DFT results

| Compound | Space group | Theory | Cell volume per atom [A^3/atom] |
|---|---|---|---|
| InGe3N3 | P21/c | DFT (r2SCAN) | 16.6 |
| MgSb5 | #193 | r²SCAN+rVV10 | 28.2 |
| LuNiO2 | #11 | r²SCAN+U | 14.3 |
| Th3Mn3Fe8B4 | #191 | DFT (r2SCAN) | 13.3 |